Simulation summary

- first intermediate (INT1) of the Sn(OH)<sub>3</sub>-OSn(OH)<sub>3</sub> + HF<sub>2</sub>⁻ reaction in water (Sn–O bond cleavage, cluster model of SnO<sub>2</sub>), 2 further explicit waters, etchant at 1 mol/L, a path on which the metal first binds the new group; at this point: with the bond whole and a new group other than water on the metal: ωB97M-V/SMD//B3LYP-D4 Wiberg index of the scissile Sn–O bond to the leaving group 0.43, partial charge on the central Sn from IAO population analysis 2.00 e, charge of the departing O atom in the intrinsic atomic orbital basis -0.86 e, new-bond Sn–F Wiberg index 0.46